DFT results

Formula, Symmetry, Case, Method, Result
Sr6Pt2Pd, P-31m, "(11-20) surface, 11.0 Å film", r2SCAN, mean distance to the closest neighbouring atom 2.957 Å; distance between the top and bottom atomic planes of the slab 9.748 Å; smallest interatomic separation 2.889 Å
MgCd2Zn5O8, Pm, "neutral Zn vacancy (site 3 of 5), 32-atom cell", r2SCAN+D3(BJ)-ATM, theoretical widest DOS gap near the Fermi level EF 0.602 eV; theoretical HOMO-LUMO gap 0.000 eV